First-principles data

Crystal	Symmetry	Theory	Remark	Mean distance between the B site and its first-shell neighbors [angstrom]
B2NP	No. 160	GGA-PBEsol	doubtful: the result may have an error that comes from the set-up or the analysis	1.698
YScBN3	No. 6	r²SCAN	-	2.074